Relaxed structures from a DFT study of interstitial Li at the perfect basal screw dislocation in GaN (P63mc)

They can include metastable forms and reference structures, such as a clean host or a free molecule. Learned potentials proposed many of the starting structures, and made any amorphous part.

The defect in the dipole's cell (Ga288LiN288, charge +3, net moment 0.1 μB), relaxed in r2SCAN:
577
Lattice="16.6421 -15.5336 1.5917 16.5744 15.5336 -1.592 0 0 12.7345" pbc="T T T"
N 23.268 7.463 -0.751
Ga 10.383 8.044 -0.577
Ga 21.432 8.119 -0.566
N 21.414 4.923 -0.499
N 12.224 7.429 -0.453
N 21.439 10.063 -0.516
Ga 12.223 5.484 -0.417
Ga 17.726 5.526 -0.379
N 17.74 7.468 -0.438
Ga 15.899 8.096 -0.404
N 15.91 10.043 -0.379
Ga 12.236 10.649 -0.426
Ga 17.744 10.693 -0.395
N 15.9 4.864 -0.344
N 17.747 12.64 -0.306
Ga 15.911 13.27 -0.255
N 12.201 2.255 -0.209
N 17.712 2.277 -0.234
Ga 15.873 2.919 -0.201
Ga 17.719 0.332 0.013
N 15.91 -0.323 0.079
Ga 12.231 0.313 0.15
N 3.864 2.284 0.227
Ga 29.747 2.913 0.228
N 17.762 -2.904 0.298
Ga 15.918 -2.275 0.272
N 12.242 -2.918 0.367
Ga 21.48 -2.287 0.438
N 10.425 -0.322 0.358
N 26.016 2.239 0.375
Ga 10.411 -2.266 0.515
N 10.401 -5.492 0.629
Ga 7.604 2.905 0.571
N 7.612 4.852 0.637
Ga 26.058 5.511 0.588
Ga 23.308 -4.908 0.788
Ga 24.243 2.954 0.794
Ga 24.203 8.106 0.825
Ga 6.702 -4.832 0.908
N 23.282 -2.945 0.909
N 24.21 4.876 0.853
N 27.045 -5.547 1.035
N 6.694 -2.88 0.951
Ga 9.445 5.47 0.986
N 9.441 7.418 0.998
N 20.499 7.488 1.039
Ga 20.48 5.556 1.101
Ga 13.144 8.074 1.147
Ga 18.656 8.116 1.147
Ga 20.507 10.697 1.095
Ga 4.858 -2.258 1.173
Ga 27.075 -2.3 1.237
N 9.392 2.244 1.236
N 20.448 2.296 1.221
N 13.147 4.848 1.193
N 18.655 4.886 1.213
Ga 14.977 5.503 1.239
N 14.984 7.449 1.188
N 13.157 10.021 1.165
N 18.669 10.059 1.184
Ga 14.99 10.674 1.22
N 28.896 -2.935 1.295
Ga 6.643 0.36 1.324
Ga 18.609 2.946 1.333
N 15 12.623 1.325
Ga 18.667 13.279 1.294
N 4.842 -0.31 1.403
N 14.962 2.264 1.408
Ga 13.128 2.905 1.373
N 27.085 -0.347 1.471
N 32.554 -0.315 1.512
Ga 1.162 0.337 1.511
Ga 28.897 0.313 1.533
N 18.636 -0.321 1.633
Ga 20.404 0.366 1.559
Ga 14.981 0.318 1.657
N 15.006 -13.259 1.756
Ga 18.682 -12.605 1.775
N 13.165 -0.327 1.755
N 28.818 2.263 1.816
N 18.695 -10.655 1.929
Ga 15.01 -10.03 1.931
N 15.002 -2.913 1.88
Ga 13.164 -2.277 1.932
Ga 18.675 -2.277 1.884
Ga 9.438 0.318 1.943
Ga 4.794 2.933 1.859
N 13.17 -10.674 1.989
Ga 20.531 -10.021 2.02
N 15.002 -8.08 1.994
Ga 18.69 -7.441 2.019
N 18.693 -5.486 1.999
Ga 15.002 -4.865 1.981
N 20.52 -2.894 2.018
N 6.592 2.248 2.041
Ga 26.992 2.905 1.957
N 20.53 -8.071 2.12
Ga 13.162 -7.45 2.052
N 13.166 -5.5 2.059
Ga 20.529 -4.862 2.093
N 9.463 -2.898 2.146
N 26.981 4.851 2.148
N 9.463 -8.078 2.207
Ga 9.472 -4.848 2.234
Ga 6.662 5.484 2.223
Ga 24.248 -7.477 2.361
N 24.264 -5.521 2.381
N 23.185 2.325 2.441
N 23.268 7.466 2.433
N 7.634 -5.479 2.476
Ga 24.311 -2.369 2.526
Ga 7.641 -2.246 2.533
Ga 23.268 5.525 2.464
Ga 26.12 -4.921 2.617
N 10.389 4.838 2.612
Ga 10.383 8.047 2.605
Ga 21.431 8.119 2.617
N 21.418 4.915 2.685
N 12.223 7.43 2.731
N 17.741 7.468 2.746
N 21.439 10.062 2.667
N 26.133 -2.983 2.768
N 3.929 -2.889 2.764
N 24.521 -0.5 2.817
N 7.691 -0.305 2.757
Ga 10.375 2.898 2.828
Ga 21.353 2.998 2.763
N 15.899 4.864 2.84
Ga 12.222 5.484 2.767
Ga 17.725 5.526 2.804
Ga 15.899 8.095 2.78
N 15.911 10.042 2.806
Ga 12.235 10.649 2.756
Ga 17.745 10.692 2.788
Ga 29.812 -2.279 2.91
Ga 23.035 0.5 2.874
N 17.75 12.639 2.879
Ga 15.915 13.27 2.93
Ga 3.907 0.35 3.046
N 12.202 2.254 2.975
N 17.709 2.277 2.952
Ga 15.871 2.919 2.983
N 2.088 -0.307 3.076
N 29.822 -0.328 3.1
Ga 26.197 0.309 3.13
Ga 31.64 0.327 3.125
N 21.385 -0.313 3.205
Ga 17.707 0.333 3.202
N 17.762 -13.251 3.346
N 15.902 -0.324 3.267
Ga 12.231 0.312 3.334
Ga 15.931 -12.613 3.36
N 3.864 2.284 3.412
Ga 29.753 2.916 3.413
N 15.933 -10.664 3.512
Ga 17.77 -10.022 3.526
N 17.758 -2.905 3.484
Ga 15.915 -2.276 3.456
N 10.425 -0.322 3.541
N 21.462 -10.652 3.614
Ga 12.249 -10.033 3.601
N 17.767 -8.071 3.604
Ga 15.925 -7.446 3.586
N 15.927 -5.494 3.577
Ga 17.762 -4.861 3.578
N 12.242 -2.918 3.55
Ga 21.475 -2.297 3.61
N 26.028 2.25 3.56
N 12.234 -8.084 3.651
Ga 21.462 -7.453 3.727
N 21.466 -5.494 3.705
Ga 12.241 -4.866 3.655
Ga 10.411 -2.266 3.699
Ga 10.399 -7.44 3.786
N 10.401 -5.491 3.813
Ga 7.605 2.905 3.756
N 7.612 4.852 3.822
Ga 26.057 5.507 3.771
N 23.301 -8.096 3.925
Ga 23.309 -4.901 3.951
N 23.281 -2.944 4.038
Ga 24.24 2.934 3.97
N 24.209 4.863 4.03
Ga 24.204 8.109 4.009
Ga 6.702 -4.831 4.092
N 6.694 -2.88 4.134
N 27.043 -5.542 4.214
Ga 9.445 5.472 4.169
N 9.44 7.421 4.179
N 20.499 7.487 4.221
Ga 20.48 5.554 4.283
Ga 13.144 8.074 4.331
Ga 18.657 8.115 4.331
N 13.156 10.021 4.348
Ga 20.507 10.697 4.279
Ga 4.858 -2.258 4.357
Ga 27.066 -2.299 4.404
N 9.392 2.243 4.421
N 20.449 2.297 4.405
N 13.146 4.849 4.377
N 18.654 4.886 4.397
Ga 14.976 5.503 4.423
N 14.984 7.449 4.372
N 18.67 10.058 4.368
Ga 14.99 10.674 4.403
N 28.892 -2.935 4.474
Ga 6.643 0.36 4.508
Ga 18.608 2.946 4.516
N 14.999 12.623 4.507
Ga 18.668 13.279 4.478
N 4.843 -0.309 4.587
N 14.961 2.265 4.592
Ga 13.126 2.906 4.557
N 27.134 -0.349 4.661
N 32.558 -0.314 4.699
Ga 1.165 0.338 4.696
Ga 28.925 0.316 4.722
Ga 20.407 0.37 4.735
N 18.64 -0.32 4.817
Ga 14.977 0.319 4.843
N 15.01 -13.258 4.941
N 13.162 -0.328 4.94
Ga 18.682 -12.604 4.959
N 28.825 2.267 5.001
Ga 4.795 2.935 5.043
N 18.695 -10.654 5.113
Ga 15.012 -10.029 5.115
N 15 -2.913 5.064
Ga 13.163 -2.277 5.117
Ga 18.675 -2.278 5.066
Ga 9.439 0.319 5.127
Ga 26.998 2.909 5.146
N 13.173 -10.672 5.173
Ga 20.532 -10.019 5.204
N 15.003 -8.079 5.178
Ga 13.163 -7.449 5.236
Ga 18.69 -7.44 5.203
N 13.166 -5.499 5.243
N 18.694 -5.485 5.183
Ga 15.002 -4.865 5.165
N 20.521 -2.891 5.201
N 6.592 2.249 5.225
N 20.531 -8.069 5.305
Ga 20.531 -4.861 5.273
N 9.463 -2.896 5.33
N 26.983 4.853 5.333
N 9.463 -8.08 5.39
Ga 9.473 -4.846 5.418
Ga 6.663 5.489 5.407
Ga 24.247 -7.472 5.541
N 24.261 -5.514 5.555
Ga 24.305 -2.367 5.633
N 23.182 2.341 5.617
Ga 23.268 5.528 5.64
N 23.267 7.468 5.614
N 7.635 -5.477 5.659
Ga 7.641 -2.246 5.717
N 24.517 -0.483 5.72
Ga 26.118 -4.914 5.795
N 10.388 4.841 5.796
Ga 10.381 8.05 5.786
Ga 21.431 8.12 5.799
N 26.126 -2.976 5.941
N 3.929 -2.888 5.948
N 7.691 -0.305 5.94
Ga 21.352 3.002 5.948
N 21.416 4.919 5.868
N 12.221 7.431 5.915
N 17.74 7.468 5.929
N 21.439 10.063 5.85
Ga 12.233 10.65 5.937
Ga 23.04 0.498 5.958
Ga 10.374 2.9 6.012
N 15.899 4.865 6.023
Ga 12.222 5.486 5.951
Ga 17.725 5.526 5.987
Ga 15.899 8.096 5.964
N 15.91 10.043 5.989
Ga 17.744 10.693 5.972
Ga 29.81 -2.279 6.09
N 17.709 2.276 6.135
N 17.748 12.64 6.063
Ga 15.912 13.27 6.114
Ga 3.908 0.351 6.23
N 12.201 2.255 6.159
Ga 15.87 2.92 6.167
N 2.089 -0.306 6.262
N 29.83 -0.33 6.293
Ga 26.168 0.296 6.276
Ga 31.644 0.327 6.314
N 15.903 -0.324 6.45
N 21.401 -0.304 6.391
Ga 17.708 0.333 6.385
N 17.764 -13.25 6.531
Ga 15.933 -12.612 6.546
Ga 12.231 0.313 6.519
Ga 15.914 -2.276 6.64
N 3.865 2.285 6.595
Ga 29.754 2.916 6.6
N 15.934 -10.663 6.697
Ga 17.771 -10.021 6.71
N 12.242 -2.917 6.735
N 17.757 -2.906 6.666
N 10.424 -0.322 6.726
N 26.017 2.244 6.736
N 21.463 -10.648 6.798
Ga 12.251 -10.032 6.785
N 12.235 -8.083 6.835
N 17.768 -8.07 6.789
Ga 15.925 -7.445 6.77
N 15.928 -5.493 6.761
Ga 12.241 -4.865 6.839
Ga 17.763 -4.861 6.761
Ga 21.481 -2.289 6.785
Ga 21.465 -7.449 6.91
N 21.472 -5.488 6.886
Ga 10.411 -2.266 6.883
Ga 7.605 2.907 6.94
Ga 10.399 -7.439 6.969
N 10.401 -5.49 6.997
N 7.612 4.855 7.005
Ga 26.06 5.515 6.954
N 23.304 -8.089 7.109
Ga 23.314 -4.889 7.124
Ga 24.241 2.962 7.133
N 23.295 -2.921 7.185
N 24.212 4.883 7.207
Ga 24.203 8.106 7.193
Ga 6.702 -4.831 7.276
N 6.694 -2.88 7.318
N 27.04 -5.538 7.394
Ga 9.443 5.477 7.352
N 9.436 7.428 7.362
N 20.498 7.492 7.404
Ga 4.859 -2.258 7.541
Ga 20.477 5.562 7.464
Ga 13.143 8.076 7.514
Ga 18.655 8.118 7.514
N 13.154 10.023 7.531
Ga 20.507 10.697 7.462
Ga 27.065 -2.298 7.573
N 9.392 2.245 7.605
N 20.447 2.297 7.589
N 13.146 4.849 7.561
N 18.654 4.887 7.579
Ga 14.976 5.504 7.606
N 14.983 7.45 7.555
N 18.669 10.06 7.552
Ga 14.988 10.675 7.586
N 28.889 -2.934 7.654
Ga 6.644 0.361 7.691
Ga 13.127 2.906 7.741
Ga 18.606 2.947 7.699
N 14.993 12.624 7.69
Ga 18.667 13.279 7.662
N 4.843 -0.309 7.771
N 27.1 -0.349 7.824
N 14.962 2.265 7.776
N 32.558 -0.314 7.887
Ga 1.164 0.338 7.881
Ga 28.902 0.314 7.897
Ga 20.404 0.367 7.92
N 18.642 -0.323 7.999
Ga 14.98 0.319 8.028
N 15.011 -13.257 8.126
Ga 18.684 -12.603 8.143
N 13.165 -0.327 8.124
N 15.002 -2.913 8.249
Ga 18.672 -2.279 8.247
N 28.815 2.264 8.183
Ga 4.795 2.936 8.226
N 18.697 -10.652 8.297
Ga 15.012 -10.029 8.3
Ga 15.003 -4.865 8.349
Ga 13.164 -2.276 8.301
Ga 9.439 0.32 8.311
Ga 26.985 2.903 8.328
N 13.173 -10.671 8.358
Ga 20.534 -10.014 8.389
N 15.003 -8.079 8.362
Ga 13.163 -7.449 8.421
Ga 18.691 -7.44 8.387
N 13.166 -5.499 8.427
N 18.696 -5.484 8.367
N 20.522 -2.895 8.371
N 6.592 2.249 8.409
N 20.534 -8.061 8.49
Ga 20.533 -4.866 8.454
N 9.463 -2.898 8.514
N 26.978 4.849 8.516
N 9.465 -8.075 8.573
Ga 9.472 -4.848 8.602
Ga 6.663 5.492 8.589
Ga 24.244 -7.457 8.726
N 24.256 -5.49 8.742
N 7.634 -5.479 8.843
Ga 24.325 -2.366 8.767
N 23.178 2.417 8.775
Ga 23.269 5.52 8.829
N 23.268 7.463 8.8
Ga 7.641 -2.246 8.901
Ga 23.012 0.584 8.934
Ga 26.119 -4.911 8.977
N 24.464 -0.464 8.971
N 10.388 4.843 8.979
Ga 10.381 8.05 8.969
Ga 21.432 8.118 8.984
N 21.44 10.062 9.034
N 26.129 -2.971 9.118
N 3.929 -2.888 9.132
N 7.691 -0.305 9.124
Ga 21.336 3.025 9.13
N 21.409 4.935 9.051
Ga 12.222 5.486 9.134
N 12.221 7.432 9.098
N 17.74 7.469 9.113
Ga 15.898 8.097 9.147
Ga 12.233 10.653 9.121
Ga 10.374 2.902 9.195
N 15.9 4.865 9.207
Ga 17.726 5.527 9.171
N 15.909 10.043 9.172
Ga 17.743 10.693 9.155
N 17.746 12.641 9.246
Ga 29.802 -2.279 9.273
N 12.201 2.256 9.342
N 17.712 2.277 9.319
Ga 15.91 13.271 9.296
N 2.089 -0.307 9.446
Ga 26.139 0.294 9.448
Ga 3.908 0.351 9.414
Ga 15.873 2.92 9.351
N 29.813 -0.329 9.472
Ga 31.633 0.326 9.495
N 15.91 -0.323 9.634
N 21.45 -0.304 9.569
Ga 17.717 0.333 9.574
N 17.764 -13.25 9.714
Ga 15.933 -12.613 9.73
Ga 12.231 0.314 9.702
Ga 15.918 -2.275 9.824
N 3.865 2.285 9.778
Ga 29.748 2.912 9.781
N 15.935 -10.663 9.881
Ga 17.771 -10.021 9.894
N 15.93 -5.493 9.945
Ga 17.765 -4.859 9.947
N 12.242 -2.918 9.918
N 17.764 -2.903 9.853
N 10.425 -0.322 9.91
N 26.008 2.239 9.922
N 21.464 -10.647 9.981
Ga 12.247 -10.035 9.97
N 12.233 -8.085 10.019
N 17.768 -8.07 9.972
Ga 15.926 -7.445 9.954
Ga 12.241 -4.866 10.023
Ga 21.451 -2.318 9.961
Ga 21.47 -7.437 10.096
N 21.482 -5.469 10.074
Ga 10.411 -2.266 10.067
Ga 7.604 2.907 10.122
Ga 26.051 5.502 10.14
Ga 10.398 -7.44 10.155
N 10.401 -5.491 10.181
N 7.612 4.855 10.187
N 23.304 -8.084 10.291
Ga 23.324 -4.852 10.323
Ga 24.223 2.92 10.348
N 23.321 -2.866 10.405
N 24.203 4.856 10.402
Ga 24.203 8.105 10.376
Ga 6.702 -4.832 10.459
N 6.694 -2.88 10.502
Ga 9.443 5.477 10.536
N 9.438 7.429 10.546
N 27.04 -5.538 10.576
Li 23.58 -0.948 10.59
N 20.497 7.494 10.59
Ga 20.507 10.696 10.646
Ga 4.859 -2.258 10.724
N 13.147 4.849 10.744
Ga 20.477 5.564 10.653
N 14.983 7.45 10.739
Ga 13.143 8.076 10.697
Ga 18.655 8.118 10.698
N 13.153 10.024 10.714
N 18.668 10.06 10.735
N 28.881 -2.932 10.838
Ga 27.053 -2.297 10.76
N 9.391 2.244 10.787
N 20.456 2.304 10.768
N 18.654 4.887 10.764
Ga 14.977 5.503 10.79
Ga 14.988 10.675 10.77
Ga 18.667 13.278 10.844
Ga 6.643 0.361 10.875
Ga 13.128 2.906 10.924
Ga 18.612 2.946 10.884
N 14.993 12.624 10.873
N 27.079 -0.35 11.008
N 4.843 -0.309 10.955
N 14.962 2.265 10.959
N 32.552 -0.314 11.067
Ga 1.161 0.337 11.064
Ga 28.886 0.31 11.08
Ga 20.447 0.375 11.096
N 18.666 -0.315 11.178
Ga 14.98 0.319 11.21
N 15.007 -13.258 11.308
Ga 18.683 -12.603 11.327
N 13.165 -0.327 11.307
N 15.002 -2.913 11.431
Ga 18.682 -2.271 11.436
N 28.812 2.261 11.365
Ga 4.795 2.935 11.409
N 13.171 -10.674 11.541
N 18.697 -10.653 11.48
Ga 15.01 -10.03 11.483
N 15.003 -8.08 11.545
N 18.698 -5.484 11.55
Ga 15.003 -4.865 11.532
Ga 13.164 -2.277 11.484
Ga 9.438 0.319 11.494
Ga 26.983 2.899 11.51
Ga 20.533 -10.015 11.57
Ga 13.163 -7.45 11.604
Ga 18.691 -7.44 11.57
N 13.166 -5.5 11.61
Ga 20.535 -4.862 11.646
N 20.531 -2.891 11.572
N 6.592 2.249 11.591
N 20.534 -8.064 11.668
N 9.463 -2.897 11.697
N 26.978 4.847 11.7
N 9.461 -8.084 11.758
Ga 9.472 -4.847 11.785
Ga 6.663 5.488 11.772
Ga 24.244 -7.459 11.908
N 24.259 -5.491 11.929
N 7.634 -5.479 12.026
N 23.181 2.349 12.018
Ga 23.267 5.521 12.013
Ga 7.641 -2.246 12.084
Ga 26.13 -4.93 12.17
Ga 24.368 -2.414 12.188
N 24.463 -0.5 12.237
N 10.389 4.841 12.161
N 26.171 -2.992 12.332
N 3.929 -2.889 12.315
N 7.691 -0.305 12.307
Ga 21.351 3.007 12.317
Ga 10.374 2.9 12.377
Ga 29.801 -2.28 12.456
Ga 23.041 0.547 12.54
N 2.088 -0.307 12.628
Ga 26.139 0.286 12.647
Ga 3.907 0.35 12.597
N 29.807 -0.329 12.652
Ga 31.63 0.325 12.677
N 21.387 -0.308 12.764
N 17.762 -13.251 12.897
Ga 15.93 -12.614 12.912
N 15.934 -10.665 13.063
Ga 17.77 -10.022 13.077
Ga 15.926 -7.446 13.137
N 15.929 -5.493 13.127
Ga 17.764 -4.86 13.128
N 21.463 -10.648 13.164
Ga 12.245 -10.036 13.152
N 12.233 -8.086 13.202
N 17.768 -8.071 13.154
Ga 12.241 -4.866 13.206
Ga 21.462 -7.452 13.279
Ga 10.397 -7.441 13.336
N 21.468 -5.493 13.259
N 23.303 -8.089 13.473
